| Crystal | Symmetry | Method | Remark | Alloy formation enthalpy from the I4/mmm parent compounds BaZn₂Bi₂ and BaZn₂P₂ [meV per atom] |
|---|---|---|---|---|
| orthorhombic BaZn₂BiP | No. 22 | rev-vdW-DF2 | doubtful: it includes the strain energy of another functional's geometry | 89.58 |
| orthorhombic Ba₂Zn₄BiP₃ | No. 21 | HSE06 | doubtful | 28.91 |